Simulation summary

Compound  Space group  System  Method  Remark  Vacuum work function [eV]
BaGa2Ge2  I4/mmm  (100) surface, 13.4 Å film  r2SCAN+D3(BJ)-ATM  -  3.83
RuTlOCl4  C2/m  sheet, 2 layers  r2SCAN meta-GGA  -  6.86
AuF2  Cmce  sheet, 2 layers  r2SCAN+D3(BJ)  -  6.23
Au6GaZn8(10-11) surface  No. 148  slab thickness = 11.9 Å  HSE06 hybrid DFT  doubtful: the cells may differ in a second way, such as a distortion that only some of them made, so their differences needn't come from the stated change  4.55